BeCd3Te4 [P3m1] by DFT (r2SCAN) -> softest optical mode frequency at q = 0 (negative if unstable) 23.74 cm^-1, ε_∞ (isotropic average) 7.177, orientationally averaged refractive index in the long-wavelength limit 2.679
Cs2PbCl2At2 [I4/mmm], +2% [110] uniaxial strain by LDA+SOC -> calculated electronic band gap 1.24 eV
ScAlB4 [P6/mmm], 1:1 superlattice by DFT (PBEsol) -> 300 K lattice-scattering resistivity in the basal plane 9.527 μΩ-cm, phonon contribution to the c-axis resistivity at 300 K 4.997 μΩ-cm, λ 0.279, electron mean free path at 300 K 17.23 nm
YSc2S3 [P-3m1] by DFT (r2SCAN) -> softest optical mode frequency at q = 0 (negative if unstable) 131.5 cm^-1